First-principles data

Crystal  System  Theory  Remark  E_ads of the molecule (negative = bound) [eV]
amorphous SiO₂ surface bearing 4.1 OH groups per nm²  tetrakis(dimethylamido)hafnium adsorbed on a full inhibitor layer of octylphosphonic acid (bound by OctPO3H2 + OH* → PC8H18O3* + H2O; 4.1 per nm²), 1.45 nm² cell  ωB97M-V//r2SCAN+rVV10  not checked against measurements; one patch of a glass that a learned potential made; the slab has a lower form  -0.96
clean Cu(111) surface  dicobalt hexacarbonyl tert-butylacetylene adsorbed on a full inhibitor layer of aniline (bound by aniline → C6H6N* + ½ H2; 5.4 per nm²), 1.48 nm² cell  r2SCAN+rVV10  not checked against measurements  -0.67
clean Ru(0001) surface  bis(N,N'-diisopropylacetamidinato)cobalt adsorbed, 1.57 nm² cell  rev-vdW-DF2//r2SCAN+rVV10  this method missed its lab check on desorption; the adsorbed molecule has a nearly broken bond  -3.97
TiN(111) covered by a complete O layer continuing the N sublattice, with H on one third of the O atoms  bis(ethylcyclopentadienyl)ruthenium adsorbed on a full inhibitor layer of 3-hexyne (bound by hexyne + H* → C6H11*; 3.1 per nm²), 1.62 nm² cell  rev-vdW-DF2//r2SCAN+rVV10  not checked against measurements  -0.58
clean W(110) surface  TaCl5 adsorbed on a full inhibitor layer of aniline (bound by aniline → C6H6N* + ½ H2; 2.7 per nm²), 1.48 nm² cell  optB88-vdW//r2SCAN+rVV10  not checked against measurements  -1.23
clean Mo(110) surface  Mo(CO)6 adsorbed on a full inhibitor layer of acetic acid (bound by AcOH → C2H3O* + O* + ½ H2; 3.9 per nm²), less one molecule per cell,, 1.54 nm² cell  r2SCAN+rVV10  not checked against measurements  -0.80
OH-terminated monoclinic HfO₂(-111) (2.3 terminal and 2.3 bridging OH nm⁻²)  bis(ethylcyclopentadienyl)ruthenium adsorbed on a full inhibitor layer of (dimethylamino)trimethylsilane (bound by SiMe3(NMe2) + H* → SiC3H9* + C2H7N; 3.1 per nm²), 1.31 nm² cell  HSE06-D3(BJ)//r2SCAN+rVV10  not checked against measurements; crowded by its periodic images  -0.73
clean CoSi₂(111) surface with Si-Co-Si trilayer termination  MoCl5 adsorbed on a full inhibitor layer of butanethiol (bound by BuSH → C4H9S* + H*; 3.6 per nm²), 1.10 nm² cell  optB88-vdW//r2SCAN+rVV10  not checked against measurements; the adsorbed precursor is ionized, so this holds only at about one per cell  -1.83